Compound & Case & Method & Remark & Mixing energy relative to isostructural HfTaS$_{2}$Se$_{2}$ and HfTaS$_{2}$Te$_{2}$ sheets [meV atom⁻¹] \\
\hline
HfTaS2TeSe & sheet & r2SCAN+rVV10 & doubtful: it includes the strain energy of another functional's geometry & 1.145 \\